Relaxed structures from a DFT study of Li on Sc's site in ScAl7N8 (Cm)

They can include metastable forms and reference structures, such as a clean host or a free molecule. Learned potentials proposed many of the starting structures, and made any amorphous part.

A periodic cell (Al28LiN32Sc3, charge +1, atomic moments summing to 0.7 μB), relaxed in DD-RSH-CAM with forces of up to 0.28 eV/Å left:
64
Lattice="-5.0116 6.3218 5.4805 5.0116 6.3218 -5.4805 -5.0257 6.3218 -5.484" pbc="T T T"
N -0.832 11.95 -9.664
N -0.832 13.342 -9.663
Al 0.043 11.191 -8.116
N -0.612 9.555 -7.491
Al -2.487 9.496 -7.388
Al -2.449 12.646 -7.257
N -0.522 12.646 -7.083
Al -4.84 9.696 -5.676
Al -4.84 15.596 -5.676
N 2.115 9.408 -5.464
N -3.019 9.484 -5.497
Sc 0.012 9.488 -5.512
N -3.019 15.807 -5.497
N -3.012 12.646 -5.447
Al -2.49 7.846 -4.569
Al 2.437 7.766 -4.561
N -0.605 7.834 -4.528
N -5.582 10.878 -4.529
Al -2.437 11.096 -4.515
N -0.561 11.127 -4.469
Al -2.437 14.195 -4.515
N -5.582 14.413 -4.529
Al 0.017 4.788 -2.785
Al 0.018 7.86 -2.785
Al -4.963 11.015 -2.758
Al -4.963 14.277 -2.758
N -3.086 4.743 -2.73
N 1.915 4.777 -2.717
N -3.086 7.905 -2.73
N 1.916 7.871 -2.717
N -3.071 11.043 -2.734
Al 0.032 11.123 -2.696
N -3.071 14.249 -2.733
Al -4.969 7.78 -2.635
N -5.624 9.416 -2.011
N -0.526 3.177 -1.861
N -0.615 6.324 -1.924
Al -7.499 9.474 -1.907
N -0.526 9.471 -1.861
N -5.569 12.646 -1.932
N -0.622 12.646 -1.903
Al -2.44 3.15 -1.836
Al -2.492 6.324 -1.838
Al -2.44 9.498 -1.836
Al -7.482 12.646 -1.845
Al -2.474 12.646 -1.827
Li -9.803 12.645 -0.249
Al -5.113 12.646 -0.051
N -3.223 12.646 -0.064
N -2.96 6.324 0.044
Sc -0.059 6.323 0.034
Sc -5 9.482 -0.032
N -2.897 9.562 0.016
N -7.914 12.646 -0.039
Al -4.939 6.324 0.146
Al -7.502 11.124 0.912
Al -2.575 11.204 0.919
Al -2.451 4.676 0.951
N -5.572 7.844 1.012
Al -2.451 7.972 0.951
N -5.617 11.136 0.953
N -3.064 4.737 2.737
N -3.063 7.91 2.737
Al -4.979 7.846 2.784

A periodic cell (Al28LiN32Sc3, atomic moments summing to 1.4 μB), relaxed in DD-RSH-CAM with forces of up to 0.20 eV/Å left:
64
Lattice="-5.0116 6.3218 5.4805 5.0116 6.3218 -5.4805 -5.0257 6.3218 -5.484" pbc="T T T"
Al 0.046 11.09 -8.164
N -0.634 9.512 -7.438
Al -2.526 9.495 -7.334
Al -2.45 12.651 -7.31
N -0.532 12.653 -7.284
Al 0.012 6.328 -5.468
N 1.934 6.325 -5.469
Li 4.93 6.381 -5.517
N -3.035 9.495 -5.473
Sc -0.01 9.478 -5.48
N 2.064 9.464 -5.479
N -2.965 12.647 -5.484
Al -4.958 15.79 -5.522
N -3.034 15.798 -5.478
Al -4.999 9.425 -5.449
Al 2.624 7.882 -4.557
N -0.635 7.802 -4.512
N -5.555 7.927 -4.516
Al -2.519 7.935 -4.512
N -5.6 10.957 -4.502
Al -2.464 11.087 -4.535
N -0.579 11.149 -4.487
Al -2.459 14.195 -4.528
N -5.599 14.351 -4.508
N -5.628 17.239 -4.459
Al -4.996 7.907 -2.774
Al 0.027 7.874 -2.759
N -3.079 4.732 -2.715
Al 0.013 4.761 -2.733
N 1.927 4.764 -2.736
N -3.082 7.928 -2.709
N 1.94 7.886 -2.744
Al -4.986 11.038 -2.74
N -3.075 11.059 -2.722
Al 0.026 11.113 -2.7
N -3.073 14.231 -2.719
Al -4.981 14.259 -2.743
N -0.622 6.325 -1.933
Al -7.516 9.477 -1.871
N -5.638 9.475 -1.941
Al -7.485 12.643 -1.891
N -0.586 12.627 -1.873
Al -2.429 3.148 -1.813
N -0.523 3.164 -1.827
Al -2.503 6.337 -1.841
Al -2.437 9.495 -1.823
N -0.521 9.471 -1.842
Al -2.443 12.639 -1.81
N -5.569 12.654 -1.836
Al -4.981 6.326 0.049
N -3.016 6.328 0.018
Sc -0.01 6.315 0.007
Sc -5.03 9.469 -0.005
N -2.954 9.504 0.003
N -7.881 12.638 -0.003
Al -2.455 4.71 0.937
Al -2.461 7.938 0.94
Al -2.521 11.091 0.924
N -5.593 7.81 1.01
Al -7.496 11.028 0.969
N -5.624 11.159 0.974
N -3.07 4.745 2.742
N -3.07 7.901 2.747
Al -4.989 7.845 2.801

A periodic cell (Al28LiN32Sc3, charge -2), relaxed in DD-RSH-CAM with forces of up to 0.11 eV/Å left:
64
Lattice="-5.0116 6.3218 5.4805 5.0116 6.3218 -5.4805 -5.0257 6.3218 -5.484" pbc="T T T"
Al 0.01 11.062 -8.27
N -0.63 9.488 -7.415
Al -2.517 9.488 -7.332
Al -2.439 12.643 -7.312
N -0.529 12.643 -7.29
Al -2.517 15.798 -7.331
Li -4.977 6.323 -5.481
Al -0.028 6.322 -5.456
N 1.913 6.322 -5.468
N -3.035 9.493 -5.472
Sc -0.003 9.476 -5.477
N 2.066 9.474 -5.483
N -2.951 12.642 -5.479
N -3.037 15.794 -5.471
Al -5.002 9.419 -5.446
Al -5.002 15.868 -5.446
Al -2.52 7.852 -4.563
Al 2.617 7.875 -4.565
N -0.61 7.823 -4.491
N -5.583 7.956 -4.515
N -5.596 10.967 -4.508
Al -2.46 11.074 -4.528
N -0.577 11.147 -4.482
Al -2.461 14.212 -4.528
N -5.597 14.32 -4.507
N -5.584 17.33 -4.514
Al -5.002 7.903 -2.789
N -3.084 4.728 -2.722
Al 0.027 4.759 -2.747
N 1.938 4.762 -2.734
N -3.084 7.914 -2.722
Al 0.028 7.885 -2.747
N 1.939 7.881 -2.734
Al -4.994 11.042 -2.738
N -3.083 11.051 -2.721
Al 0.018 11.121 -2.682
Al -4.994 14.244 -2.738
N -3.083 14.237 -2.721
Al -2.516 6.321 -1.85
N -0.628 6.322 -1.937
N -5.642 9.477 -1.934
N -0.616 12.643 -1.896
Al -2.435 3.164 -1.829
N -0.522 3.169 -1.828
Al -2.437 9.48 -1.829
N -0.523 9.474 -1.828
Al -7.503 12.643 -1.795
N -5.561 12.643 -1.846
Al -2.454 12.644 -1.801
Al -4.987 6.321 0.042
N -3.025 6.321 0.021
Sc 0.001 6.322 -0.003
Sc -5.019 9.487 0.005
N -2.947 9.491 -0.003
N -7.937 12.643 -0.012
Al -2.453 4.712 0.948
Al -2.454 7.931 0.948
Al -7.532 11.113 0.918
Al -2.395 11.09 0.915
N -5.59 7.816 0.999
N -5.621 11.143 0.989
N -3.074 4.745 2.75
N -3.075 7.897 2.75
Al -4.994 7.843 2.799

A periodic cell (Al28LiN32Sc3, charge -1, atomic moments summing to 0.7 μB), relaxed in DD-RSH-CAM:
64
Lattice="-5.0116 6.3218 5.4805 5.0116 6.3218 -5.4805 -5.0257 6.3218 -5.484" pbc="T T T"
Al 0.007 11.066 -8.26
N -0.632 9.492 -7.414
Al -2.517 9.493 -7.334
Al -2.443 12.644 -7.315
N -0.533 12.644 -7.292
Al -2.517 15.795 -7.334
N -2.854 6.322 -5.484
Al 0.021 6.322 -5.455
N 1.937 6.322 -5.468
Li 4.848 6.322 -5.48
Al -5.007 9.431 -5.451
N -3.041 9.501 -5.471
Sc -0.008 9.479 -5.478
N 2.064 9.467 -5.479
N -2.96 12.644 -5.485
N -3.041 15.786 -5.472
Al -5.007 15.856 -5.451
Al 2.624 7.881 -4.559
N -0.633 7.804 -4.504
Al -2.521 7.937 -4.513
N -5.562 7.954 -4.518
N -5.603 10.968 -4.501
Al -2.464 11.088 -4.53
N -0.582 11.148 -4.483
Al -2.464 14.2 -4.53
N -5.603 14.32 -4.501
N -5.562 17.333 -4.518
Al -5.005 7.9 -2.78
N -3.088 4.724 -2.71
Al 0.022 4.763 -2.746
N 1.937 4.76 -2.741
N -3.088 7.92 -2.71
Al 0.022 7.881 -2.746
N 1.937 7.884 -2.741
Al -4.993 11.035 -2.737
N -3.081 11.055 -2.719
Al 0.015 11.116 -2.687
N -3.081 14.233 -2.719
Al -4.993 14.253 -2.737
N -0.629 6.322 -1.938
N -5.643 9.473 -1.933
Al -7.489 12.644 -1.887
N -0.597 12.644 -1.89
Al -2.436 3.156 -1.819
N -0.525 3.171 -1.832
Al -2.515 6.322 -1.843
Al -2.436 9.488 -1.819
N -0.525 9.473 -1.832
N -5.572 12.644 -1.826
Al -2.448 12.644 -1.809
Al -4.992 6.322 0.038
N -3.028 6.322 0.02
Sc -0.005 6.322 -0.001
Sc -5.019 9.487 0.002
N -2.947 9.499 0.001
Al -2.458 4.71 0.94
Al -2.458 7.933 0.94
Al -2.388 11.085 0.921
N -5.593 7.817 0.998
Al -7.533 11.029 0.967
N -5.645 11.162 0.976
N -3.076 4.744 2.747
N -3.076 7.9 2.747
Al -4.997 7.85 2.794

A periodic cell (Al28LiN32Sc3, charge +2, atomic moments summing to 1.3 μB), relaxed in DD-RSH-CAM with forces of up to 0.45 eV/Å left:
64
Lattice="-5.0116 6.3218 5.4805 5.0116 6.3218 -5.4805 -5.0257 6.3218 -5.484" pbc="T T T"
N -0.781 12.004 -9.721
N -0.78 13.28 -9.721
Al 0.065 11.158 -8.051
N -0.615 9.549 -7.492
Al -2.49 9.488 -7.387
Al -2.464 12.646 -7.244
N -0.532 12.646 -7.107
Al -4.827 9.709 -5.678
Al -4.828 15.585 -5.678
N 2.099 9.413 -5.466
N -3.005 9.482 -5.498
Sc -0.013 9.495 -5.504
N -3.005 15.81 -5.498
N -3.02 12.646 -5.446
Al 2.315 7.802 -4.551
Al -2.476 7.851 -4.569
N -0.585 7.831 -4.52
N -5.586 10.873 -4.528
Al -2.441 11.1 -4.513
N -0.566 11.134 -4.471
Al -2.441 14.192 -4.513
N -5.586 14.42 -4.528
Al 0.009 4.786 -2.77
Al 0.009 7.862 -2.769
Al -4.959 11.02 -2.762
Al -4.959 14.272 -2.762
N -3.091 4.742 -2.733
N 1.921 4.781 -2.714
N -3.091 7.906 -2.733
N 1.922 7.867 -2.714
N -3.07 11.045 -2.731
Al 0.034 11.124 -2.7
N -3.07 14.246 -2.731
Al -4.946 7.811 -2.569
N -5.627 9.421 -2.012
N -0.525 3.176 -1.859
N -0.613 6.324 -1.918
Al -7.502 9.482 -1.907
N -0.525 9.472 -1.859
Al -7.471 12.646 -1.856
N -5.562 12.646 -1.935
N -0.622 12.646 -1.905
Al -2.435 3.14 -1.835
Al -2.486 6.324 -1.836
Al -2.436 9.508 -1.835
Al -2.47 12.646 -1.832
Li -9.731 12.647 -0.315
Al -5.128 12.646 -0.059
N -3.21 12.646 -0.053
N -2.966 6.324 0.037
Sc -0.068 6.325 0.045
Sc -5.025 9.475 -0.024
N -2.913 9.557 0.014
N -7.878 12.646 -0.039
Al -4.939 6.324 0.147
Al -7.488 11.119 0.912
Al -2.694 11.168 0.93
Al -2.454 4.681 0.951
N -5.578 7.836 1.009
Al -2.454 7.968 0.951
N -5.597 11.139 0.96
N -3.064 4.738 2.736
N -3.064 7.91 2.736
Al -4.978 7.846 2.78

A periodic cell (Al28LiN32Sc3, charge +1, atomic moments summing to 2.1 μB), relaxed in HSE06 with forces of up to 0.23 eV/Å left:
64
Lattice="-5.0116 6.3218 5.4805 5.0116 6.3218 -5.4805 -5.0257 6.3218 -5.484" pbc="T T T"
Al 0.046 11.092 -8.173
N -0.63 9.517 -7.429
Al -2.517 9.505 -7.324
Al -2.448 12.65 -7.303
N -0.527 12.652 -7.275
N -2.886 6.32 -5.481
Al 0.009 6.329 -5.46
N 1.947 6.321 -5.469
Li 4.986 6.326 -5.461
Al -4.982 9.435 -5.456
N -3.024 9.5 -5.468
Sc -0.018 9.488 -5.477
N 2.058 9.464 -5.474
N -2.967 12.648 -5.476
Al -4.944 15.792 -5.512
N -3.019 15.794 -5.476
Al 2.612 7.882 -4.559
N -0.623 7.811 -4.508
N -5.544 7.908 -4.544
Al -2.513 7.929 -4.515
N -5.597 10.951 -4.505
Al -2.48 11.088 -4.527
N -0.584 11.164 -4.454
Al -2.473 14.198 -4.523
N -5.603 14.36 -4.505
N -5.618 17.249 -4.469
Al -4.984 7.891 -2.773
Al 0.035 7.867 -2.752
N -3.076 4.736 -2.712
Al 0.02 4.773 -2.729
N 1.932 4.766 -2.733
N -3.077 7.919 -2.71
N 1.949 7.882 -2.748
Al -4.994 11.026 -2.743
Al 0.068 11.028 -2.717
N -3.085 11.054 -2.716
N -3.088 14.24 -2.715
Al -4.994 14.267 -2.74
N -0.651 12.642 -1.994
N -0.618 6.328 -1.925
Al -7.507 9.464 -1.865
N -5.632 9.458 -1.949
Al -7.464 12.647 -1.878
Al -2.438 3.16 -1.812
N -0.523 3.176 -1.82
Al -2.499 6.334 -1.832
Al -2.447 9.485 -1.82
N -0.519 9.469 -1.83
N -5.553 12.65 -1.832
Al -2.573 12.645 -1.819
N -3.016 6.325 0.03
Sc -0.012 6.321 0.01
Sc -5.042 9.474 -0.009
N -2.966 9.501 0.004
Al -4.971 6.327 0.052
Al -2.451 4.709 0.938
Al -2.465 7.938 0.941
Al -2.511 11.081 0.933
N -5.598 7.806 1.025
Al -7.503 11.036 0.97
N -5.623 11.161 0.975
N -3.061 4.747 2.758
Al -4.953 7.941 2.77
N -3.064 7.903 2.761

A periodic cell (Al28LiN32Sc3, charge +1, atomic moments summing to 2.1 μB), relaxed in DD-RSH-CAM with forces of up to 0.19 eV/Å left:
64
Lattice="-5.0116 6.3218 5.4805 5.0116 6.3218 -5.4805 -5.0257 6.3218 -5.484" pbc="T T T"
Al 0.047 11.092 -8.165
N -0.632 9.519 -7.43
Al -2.517 9.507 -7.323
Al -2.446 12.651 -7.304
N -0.527 12.654 -7.276
Al 0.013 6.328 -5.456
N 1.95 6.322 -5.469
N -3.027 9.5 -5.468
Sc -0.014 9.484 -5.476
N 2.059 9.466 -5.476
N -2.962 12.648 -5.477
Al -4.944 15.782 -5.514
N -3.021 15.794 -5.475
Li 4.978 6.342 -5.444
Al -4.989 9.432 -5.447
Al 2.622 7.888 -4.558
N -0.625 7.806 -4.508
N -5.545 7.905 -4.546
Al -2.51 7.936 -4.51
N -5.6 10.953 -4.503
Al -2.476 11.088 -4.527
N -0.585 11.162 -4.455
Al -2.47 14.195 -4.522
N -5.603 14.356 -4.505
N -5.622 17.241 -4.466
Al -4.99 7.897 -2.782
Al 0.035 7.863 -2.754
N -3.079 4.737 -2.714
Al 0.02 4.775 -2.729
N 1.93 4.766 -2.733
N -3.081 7.921 -2.711
N 1.946 7.883 -2.747
Al -4.996 11.024 -2.745
Al 0.067 11.024 -2.723
N -3.087 11.054 -2.717
N -3.09 14.241 -2.716
Al -4.995 14.272 -2.742
N -0.657 12.642 -2
N -0.621 6.327 -1.926
Al -7.506 9.464 -1.866
N -5.635 9.461 -1.948
Al -7.456 12.646 -1.89
Al -2.436 3.161 -1.811
N -0.524 3.177 -1.82
Al -2.5 6.337 -1.834
Al -2.446 9.486 -1.821
N -0.52 9.469 -1.831
Al -2.582 12.646 -1.82
N -5.552 12.651 -1.831
N -3.017 6.326 0.029
Sc -0.007 6.317 0.009
Sc -5.038 9.472 -0.01
N -2.963 9.501 0.004
N -7.883 12.639 -0.003
Al -4.973 6.327 0.055
Al -2.449 4.709 0.936
Al -2.461 7.939 0.94
Al -2.518 11.081 0.933
N -5.599 7.805 1.028
Al -7.493 11.027 0.975
N -5.62 11.159 0.975
N -3.064 4.747 2.758
Al -4.953 7.946 2.768
N -3.066 7.904 2.761
